{"compound": "orthorhombic VIr5", "space_group": "Cmmm, No. 65", "method": "r²SCAN", "a [Å]": 3.821, "b-axis lattice constant [Å]": 11.43, "lattice parameter c [Å]": 3.833, "crystallographic density Dx [g cm⁻³]": 20.07, "average nearest-neighbor distance ⟨dNN⟩ [Å]": 2.663, "smallest interatomic separation [Å]": 2.653}
{"compound": "W2MoTe6", "space_group": "P3m1", "method": "r²SCAN+rVV10", "a [Å]": 3.538, "lattice parameter c [Å]": 22.06}